Calculated properties

Compound & Space group & Method & Formation energy [eV per atom] \\
\hline
Co-Ni-Rh compound Co$_{3}$Ni$_{4}$Rh & C2/m & DFT-r2SCAN & 0.03 \\
lithium strontium uranium fluoride Li$_{2}$SrUF$_{8}$ & I$\bar{4}$ & r2SCAN+U & -3.81 \\
La-Ni-Zn compound LaNi$_{3}$Zn$_{2}$ & P6/mmm & DFT-r2SCAN & -0.34 \\
RbK2Na2As4 & C2/m & r2SCAN+rVV10 & -0.58 \\
strontium gallium germanide SrGa$_{2}$Ge$_{2}$ & P$\bar{3}$m1 & DFT-r2SCAN & -0.39 \\
La-Pd-In compound La$_{3}$PdIn$_{5}$ & P$\bar{6}$2m & DFT-r2SCAN & -0.75 \\
SrNpO$_{2}$(SeO$_{3}$)$_{2}$ & P$\bar{1}$ & r2SCAN+U & -2.11 \\
strontium palladium germanide SrPdGe & P2$_{1}$/c & DFT-r2SCAN & -0.80 \\
lanthanum gallium zirconium oxide LaGaZrO$_{5}$ & C2/c & DFT-r2SCAN & -3.23 \\
AgAsO$_{2}$ & C2 & DFT-r2SCAN & -0.89 \\
V-Cr-Rh compound V$_{2}$CrRh$_{5}$ & Pbam & DFT-r2SCAN & -0.35 \\
Sr4LaTe5 & I4/mmm & r2SCAN+rVV10 & -1.98 \\